- amorphous Ni50Ta50 with one added Hf atom, atom relaxed after insertion at the largest voids, unweighted mean over sites: RPBE on r2SCAN geometries (remark: the same calculation in r2SCAN missed its lab check; a learned potential made the glass; other atoms move most in some hops; single hops understate the barrier to diffusion) barrier of the easiest single hop 1.61 eV
- amorphous Ti47N33O20 with one added Pd atom, atom relaxed after insertion at the largest voids, unweighted mean over sites: r2SCAN meta-GGA (remark: this method missed its lab check; a learned potential made the glass; other atoms move most in some hops; single hops understate the barrier to diffusion) barrier of the easiest single hop 1.22 eV, solution energy at the easiest hop's saddle (against bulk Pd) 2.44 eV